First-principles data

Calculations on interstitial H near the SiO₂/Si₀.₅Ge₀.₅(001) interface, with the Si₀.₅Ge₀.₅ strained to Si (distance to interface 1 = 0.6 Å, in a-SiO₂, CN(Si) = 1 at q = +1, CN(Si) = 1 at q = -1) with r²SCAN (remark: one site in one model; includes a wider rearrangement of the stack; its rebonding leaves an atom further out short of a bond; the same calculation in HSE06 missed its lab check) yield a transition level above valence band of Si0.5Ge0.5 (+1/0) of 0.15 eV.